DFT results

At the r2SCAN+rVV10 level, MoCl5/m-WO3(001) (clean surface) (coverage 0.92 per nm², intact) shows a length of the shortest adsorbate-to-surface Cl-W bond of 2.74 Å, a length of the shortest adsorbate-to-surface Mo-O bond of 2.10 Å and a largest Mo-Cl bond length change upon adsorption of 0.250 Å.

At the r2SCAN+rVV10 level, AlCl3 adsorbed on bare W-terminated WC(0001) (coverage 1.14 per nm², intact) (remark: at best metastable, as a reacted form is lower in r2SCAN+rVV10) shows a length of the shortest adsorbate-to-surface Cl-W bond of 2.76 Å, a length of the shortest adsorbate-to-surface Al-W bond of 2.76 Å and a largest Al-Cl bond length change upon adsorption of 0.097 Å.

At the rev-vdW-DF2 level, SiCl4 on bare t-W2N(001) (β-Mo2N structure type) (coverage 0.68 per nm², intact) (remark: the surface is metastable, as it has a lower form; at best metastable, as a reacted form is lower in r2SCAN+rVV10; a bond of the surface opens) shows a length of the shortest adsorbate-to-surface Cl-W bond of 2.49 Å.

According to rev-vdW-DF2, SiCl4 adsorbed on bare W(110) (coverage 0.88 per nm², intact) (remark: at best metastable, as a reacted form is lower in r2SCAN+rVV10) has a length of the shortest adsorbate-to-surface Cl-W bond of 2.77 Å.